DFT results

Within HSE06, Rb substituting for Ba in BaIn4Ga3 [P4/mmm] (1 in 4) is found to have a mean density of states in a window of roughly ±0.4 eV centred on E_F of 0.273 states/eV per atom.

Within HSE06, SrCuInS3 [P2_1/m, No. 11] is found to have an atomic volume of 21.7 Å3/atom.